Q: What does r2SCAN+rVV10 give for a free-standing (101) film of 8 cation layers cut from polar orthorhombic (Pca21) Hf0.5Zr0.5O2 (polar axis c, Hf and Zr in alternate planes, with 1 NH3 taken up on each face per 37 Å² cell) (remark: not checked against measurements; it may have no barrier to the lower form; only metastable)?
A: The change from the bulk in the spacing between cation layers 1 and 2 (counted from the polarization's positive face) is -17.9 %, the change from the bulk in the spacing between cation layers 2 and 3 (counted from the polarization's positive face) is 7.2 %, the change from the bulk in the spacing between cation layers 3 and 4 (counted from the polarization's positive face) is -1.7 %, the change from the bulk in the spacing between cation layers 4 and 5 (counted from the polarization's positive face) is 2.2 %, the change from the bulk in the spacing between cation layers 5 and 6 (counted from the polarization's positive face) is 0.4 % and the change from the bulk in the spacing between cation layers 6 and 7 (counted from the polarization's positive face) is 5.2 %.